First-principles data

Task: estimate the r²SCAN result for a near-interface O vacancy with 2 N substituting for 2 adjacent O in model 2 of a-SiO2 on a-InGaZnO4 (1.3 Å deep in a-InGaZnO4, measured from interface 2) (remark: one site in one model; the glass itself may hold the carrier; the same calculation in HSE06 missed its lab check).
Answer: +2/0 trap level above the valence band edge of amorphous InGaZnO4 0.79 eV

Task: estimate the TASK result for near-interfacial V_O defect with one S atom added, a-Al2O3 on a-InGaZnO4 (1.5 Å deep in a-InGaZnO4, measured from interface 1) (remark: one site in one model; the glass itself may hold the carrier; the same calculation in HSE06 missed its lab check).
Answer: +2/0 trap level above the valence band edge of amorphous InGaZnO4 0.78 eV

Task: estimate the HSE06 result for near-interfacial V_O defect with one H atom added, a-HfO2 on a-InGaZnO4 (1.1 Å deep in a-HfO2, measured from interface 1) (remark: one site in one model; one charge is only metastable; the passivant doesn't stay bonded at the defect; a nearby site is lower; a lower state of another sort isn't counted; includes a wider rearrangement of the stack; its depth differs with its charge; this method missed its lab check).
Answer: +3/+2 trap level above the valence band edge of amorphous InGaZnO4 5.39 eV